Simulation summary

According to HSE06, as a correction to r²SCAN+rVV10, a (110) slab of tetragonal lithium indium telluride in No. 122 (against: water) has an IP_HSE06 of 6.01 eV and an electron affinity (EA) from the HSE06 hybrid functional of 3.54 eV.
According to HSE06, as a correction to r²SCAN+rVV10, a (001) slab of tetragonal SbO(AsO4) in No. 85 has an IP_HSE06 of 9.40 eV and an EA (HSE06, most stable surface) of 5.86 eV.